First-principles data

crystal & case & functional & remark & electronic energy of the S = 3 state relative to the S = 2 state [eV] \\
\hline
gaseous Mn(OH)(Me-amd)⁻ & quintet, anion of: (N,N'-dimethylacetamidinato)(hydroxo)manganese & ωB97M-V//ωB97X-D3(BJ) & spin-contaminated & 0.31 \\